Calculated properties

crystal	space group	method	result
O18 Sc2 Se6 Sr3	R-3c	DFT (r2SCAN)	electron density of states mass 6.2 m_e; effective density of conduction states at 300 K 3.9e+20 per cm³; distance to the next conduction band 0.00 eV; hole mass 24 m_e; hole density of states mass 17 m_e; effective density of valence states at 300 K 1.8e+21 per cm³
ZrGeO4	I41/a	DFT (r2SCAN)	electrons per atom (filled shells, O 2p) 5.0; band centre from the valence band top (filled shells, O 2p) -2.48 eV
Ru5 Si4 Zn1	P4/mmm	DFT (r2SCAN)	field gradient Vzz (Zn) 1.46 ×10²¹ V/m²; field gradient's asymmetry (Zn) 0.00; quadrupole coupling size (Zn) 4.32 MHz; highest NQR line (Zn) 1.30 MHz
Pt6 Rh5 Ru1	Immm	DFT (r2SCAN)	volume 15 Å³/atom